{"compound": "O2* splitting into 2 O* on Ru(10-15) precovered with 1.2 dmpd per nm²", "system": "1.69 nm² cell, dmpd: 2,4-dimethylpentadienyl", "method": "RPBE//rev-vdW-DF2", "remark": "the clean surface's value is doubtful; the clean surface's cell may differ in width", "TS energy shift, covered minus clean surface, gas-referenced [eV]": -0.07}
{"compound": "elementary step CH3OH* → CH3O* + H* on (CH3)3CN-covered Mo(321) with 3.0 preadsorbed (CH3)3CN per nm²", "system": "A = 1.67 nm²", "method": "optB88-vdW//rev-vdW-DF2", "remark": "the same calculation in rev-vdW-DF2 missed its lab check on clean surfaces' barriers; the layer has a lower arrangement that the search missed; the search may have missed a lower arrangement of the layer; the clean surface's cell may differ in width", "TS energy shift, covered minus clean surface, gas-referenced [eV]": 0.17}
{"compound": "reaction Ir(EtCp)(chd)* + H* → Ir(chd)* + EtCpH* on Ir(211) precovered with 5.5 H per nm²", "system": "1.82 nm² cell, EtCpH: 1-ethylcyclopentadiene, chd: 1,3-cyclohexadiene", "method": "rev-vdW-DF2", "remark": "this method missed its lab check on clean surfaces' barriers; the clean surface's cell may differ in width; the clean surface's value is doubtful", "TS energy shift, covered minus clean surface, gas-referenced [eV]": 1.21}